Calculated properties

orthorhombic AuGeSi (Pmm2) was studied in r²SCAN, where its hyperbolic bandwidth equals 0.60 eV and its mean imaginary dielectric constant ε₂ due to interband transitions at wavelengths of 800 to 2500 nm equals 11.